DFT results

When ScYC [P2/m] (uniaxial strain ε = +2.4% along [010]) is calculated with PET-OMat-S (machine-learned potential), the lowest zone-center optical phonon frequency (negative if imaginary) is 123.3 1/cm. When In2S3 [Fddd] is calculated with PBEsol, the lowest zone-center optical phonon frequency (negative if imaginary) is 42.94 1/cm. When InCuTiMg [P4mm] is calculated with PET-OMat-S (machine-learned potential), the lowest zone-center optical phonon frequency (negative if imaginary) is 88.25 1/cm. We ran PET-MAD-S 1.6 (machine-learned potential) on SnSrBa2Se3S [Pm] and found that its lowest zone-center optical phonon frequency (negative if imaginary) is -28.52 1/cm. When SnZn2Sc2 [Cmmm] is calculated with PBEsol, the lowest zone-center optical phonon frequency (negative if imaginary) is 83.55 1/cm. We ran HSE12s on ZnAu3 [P-6m2] and found that its lowest zone-center optical phonon frequency (negative if imaginary) is 37.20 1/cm. When Al2CuAuSe4 [I-4] ([100], [001] shear strain component = +3.38%) is calculated with HSE06, the lowest zone-center optical phonon frequency (negative if imaginary) is 23.31 1/cm. We ran PET-MAD-S 1.6 (machine-learned potential) on WY6O12 [R-3] (uniaxial strain ε = +1.2% along [0001]) and found that its lowest zone-center optical phonon frequency (negative if imaginary) is 112.1 1/cm. When Pt2Nb5Ta3 [Amm2] ([010], [100] shear strain component = +3.6%) is calculated with r2SCAN, the lowest zone-center optical phonon frequency (negative if imaginary) is 50.51 1/cm. When BiSb3P4O4 [P1] is calculated with MACE-MPA-0+D3(BJ) (machine-learned potential), the lowest zone-center optical phonon frequency (negative if imaginary) is 35.08 1/cm. We ran r2SCAN on Hf5Ru3 [P4/mmm] and found that its lowest zone-center optical phonon frequency (negative if imaginary) is 51.20 1/cm. We ran r2SCAN on K2SnMg2Te4 [C2/m] and found that its lowest zone-center optical phonon frequency (negative if imaginary) is 20.78 1/cm.